When carbon substituting for nitrogen in monoclinic Sr₆AuN (C2/m) (1/4 substitution) is calculated with r2SCAN+D4+SOC, the density of states within about 0.4 eV of the Fermi level is 0.752 states/eV per atom.

We ran PBEsol on Co substituting for Fe in Y2Mn3FeSi4 (P-4m2) (1 in 4) and found that its density of states within about 0.4 eV of the Fermi level is 0.620 states/eV per atom, its spin polarisation near the Fermi level is -19.10 % and its largest spin moment on one atom is 1.993 μB.

When an antimony-for-tin substitution (SbSn) (site 1 of 2) in trigonal Au<sub>3</sub>In<sub>4</sub>Sn<sub>2</sub> (No. 156) (1 in 8) is calculated with r2SCAN, the density of states within about 0.4 eV of the Fermi level is 0.339 states/eV per atom.

We ran PBEsol on a neutral Ba interstitial in Ba2PtZn3Ga4 (P-4m2) (30-atom cell) and found that its density of states within about 0.4 eV of the Fermi level is 0.495 states/eV per atom.

When tetragonal Sc<sub>3</sub>Zn<sub>2</sub>Ga (No. 123) is calculated with BEEF-vdW, the density of states within about 0.4 eV of the Fermi level is 0.755 states/eV per atom.

When tetragonal RuCo<sub>2</sub>Ni<sub>3</sub>Al<sub>6</sub> (No. 107) is calculated with PBEsol, the density of states within about 0.4 eV of the Fermi level is 0.517 states/eV per atom, the largest spin moment on one atom is 0.000 μB and the spin polarisation near the Fermi level is -3.04 %.

When cubic Ta<sub>3</sub>Co (No. 223) is calculated with HSE06, the density of states within about 0.4 eV of the Fermi level is 0.464 states/eV per atom.

When a neutral vacant sulfur site (VS) (site 3 of 6) in a sheet of TaSn<sub>3</sub>S<sub>6</sub>Se<sub>2</sub> (36-atom cell) is calculated with r2SCAN+SOC, the density of states within about 0.4 eV of the Fermi level is 0.204 states/eV per atom.

We ran LDA on a bromine-for-carbon substitution (BrC) (site 1 of 2) in trigonal W<sub>2</sub>C (No. 162) (1 in 9) and found that its density of states within about 0.4 eV of the Fermi level is 0.547 states/eV per atom.

We ran HSE06 on a cobalt-for-germanium substitution (CoGe) in monoclinic Cu<sub>2</sub>GeSe<sub>3</sub> (No. 8) (1 in 5) and found that its density of states within about 0.4 eV of the Fermi level is 0.206 states/eV per atom, its spin polarisation near the Fermi level is 27.28 %, its net spin moment of the cell is 1.944 μB and its largest spin moment on one atom is 2.295 μB.

When a niobium-for-molybdenum substitution (NbMo) (next to 2 Mo and 6 Ta) in orthorhombic Ta<sub>5</sub>Mo<sub>3</sub> (No. 25) (1 in 12) is calculated with optB88-vdW, the density of states within about 0.4 eV of the Fermi level is 0.933 states/eV per atom.

We ran optPBE-vdW on Sc3PdGe3 (C2/m) and found that its density of states within about 0.4 eV of the Fermi level is 0.507 states/eV per atom.

We ran OFR2 on rhombohedral CuNbSe<sub>3</sub> (No. 148) and found that its density of states within about 0.4 eV of the Fermi level is 0.450 states/eV per atom.

We ran PBEsol on a zirconium-for-lanthanum substitution (ZrLa) in orthorhombic La<sub>2</sub>IrIn<sub>8</sub> (No. 65) (1 in 6) and found that its density of states within about 0.4 eV of the Fermi level is 0.395 states/eV per atom.

We ran PBEsol on neutral antisite zinc on the iridium sublattice (ZnIr) in orthorhombic Ir<sub>2</sub>AuZn<sub>3</sub> (No. 65) (24-atom cell) and found that its density of states within about 0.4 eV of the Fermi level is 0.291 states/eV per atom.

We ran MS-PBEl on tetragonal PdCu<sub>2</sub>Zn<sub>3</sub> (No. 123) and found that its density of states within about 0.4 eV of the Fermi level is 0.296 states/eV per atom.

When spinel MgTi<sub>2</sub>O<sub>4</sub> is calculated with LDA (VWN), the density of states within about 0.4 eV of the Fermi level is 0.580 states/eV per atom.

When a hafnium-for-tungsten substitution (HfW) in monoclinic WAs<sub>2</sub> (No. 12) (1 in 12) is calculated with r2SCAN, the density of states within about 0.4 eV of the Fermi level is 0.383 states/eV per atom.

We ran r2SCAN on an iron-for-rhodium substitution (FeRh) in cubic NbRhNi<sub>4</sub> (No. 216) (1 in 4) (remark: doubtful: the cells may be in different spin or electronic states, so their differences needn't come from the stated change) and found that its density of states within about 0.4 eV of the Fermi level is 0.859 states/eV per atom.

We ran PBEsol on neutral antisite aluminum on the rhodium sublattice (AlRh) in tetragonal BaRhAl<sub>6</sub> (No. 123) (32-atom cell) and found that its density of states within about 0.4 eV of the Fermi level is 0.326 states/eV per atom.

We ran r2SCAN on a zirconium-for-hafnium substitution (ZrHf) (next to 10 Hf and 2 In) in hexagonal Hf<sub>5</sub>In (No. 189) (1 in 30) and found that its density of states within about 0.4 eV of the Fermi level is 0.732 states/eV per atom.

When neutral antisite tantalum on the aluminum sublattice (TaAl) (site 2 of 4) in orthorhombic TiTaPt<sub>2</sub>Al<sub>4</sub> (No. 25) (32-atom cell) is calculated with r2SCAN, the density of states within about 0.4 eV of the Fermi level is 0.580 states/eV per atom.

When a neutral vacant zirconium site (VZr) (site 2 of 2) in hexagonal HfZr<sub>6</sub>In (No. 187) (24-atom cell) is calculated with HSE06, the density of states within about 0.4 eV of the Fermi level is 0.708 states/eV per atom.

We ran PBEsol on monoclinic MoWS<sub>3</sub> (No. 6) and found that its density of states within about 0.4 eV of the Fermi level is 0.386 states/eV per atom and its energy of mixing from Mo2S3 and W2S3 in the P21/m structure is -6.314 meV/atom.

When W2Ir3Zn (P4/mmm) is calculated with r2SCAN (remark: doubtful), the density of states within about 0.4 eV of the Fermi level is 0.428 states/eV per atom.

We ran r2SCAN on Hf2WTiO8 (Imm2) (remark: doubtful) and found that its density of states within about 0.4 eV of the Fermi level is 0.223 states/eV per atom and its spin polarisation near the Fermi level is 94.22 %.

When neutral antisite gold on the nickel sublattice (AuNi) in tetragonal NiAu<sub>4</sub>Cu<sub>2</sub> (No. 139) (28-atom cell) is calculated with r2SCAN, the density of states within about 0.4 eV of the Fermi level is 0.386 states/eV per atom.

We ran r2SCAN on neutral antisite silicon on the tin sublattice (SiSn) in orthorhombic SnSi<sub>5</sub> (No. 36) (36-atom cell) and found that its density of states within about 0.4 eV of the Fermi level is 0.042 states/eV per atom.

When cubic CrCo<sub>3</sub> (No. 221) is calculated with PBEsol (remark: doubtful), the density of states within about 0.4 eV of the Fermi level is 1.260 states/eV per atom and the largest spin moment on one atom is 1.088 μB.

We ran HSE06 on a sulfur-for-selenium substitution (SSe) (site 1 of 2) in rhombohedral Sc<sub>8</sub>C<sub>3</sub>Se<sub>4</sub>O (No. 166) (1 in 8) and found that its density of states within about 0.4 eV of the Fermi level is 0.236 states/eV per atom.

We ran HSE12s on a gallium-for-aluminum substitution (GaAl) (site 2 of 2) in trigonal Ag<sub>3</sub>CuAl<sub>2</sub> (No. 156) (1 in 8) and found that its density of states within about 0.4 eV of the Fermi level is 0.246 states/eV per atom.

We ran PBEsol on a zinc-for-cobalt substitution (ZnCo) in cubic RuFeCoGa (No. 216) (12.5% Zn) and found that its density of states within about 0.4 eV of the Fermi level is 0.645 states/eV per atom, its spin polarisation near the Fermi level is 6.61 %, its net spin moment of the cell is 34.53 μB and its largest spin moment on one atom is 2.822 μB.